Calculations on NaCaSb (F-43m, no. 216) with N12 yield an electron effective mass of 0.55 m_e.
Calculations on NiBiNO (P4/nmm, no. 129) (at 6 gigapascals) with HSEsol yield a density of states within about 0.2 eV of the Fermi level of 0.117 states/eV per atom.
Calculations on Cs3Cu2I (P4/mmm, no. 123) with PBEsol yield a formation energy of -0.20 eV/atom.
With MS2, we obtain for SrIn2S4 (I422, no. 97) an electron effective mass of 0.30 m_e.
Calculations on Ta2Al3 (Cmcm) (at 20 GPa) with OFR2 yield a density of states within about 0.2 eV of the Fermi level of 0.532 states/eV per atom.
With HSE06, we obtain for Ca2YRuO6 (C2/m, no. 12) (remark: not the ground state) a formation energy of -2.58 eV/atom.
Calculations on Ge2AlTaO6 (R-3) with LDA (remark: doubtful: it includes the strain energy of another functional's geometry) yield a formation energy of -2.48 eV/atom.
Calculations on calcite-type MnCO3 ([0001] axis strained uniaxially by -2%) with r2SCAN (remark: doubtful) yield a hole mass (harmonic mean over directions) of 3.446 m_e.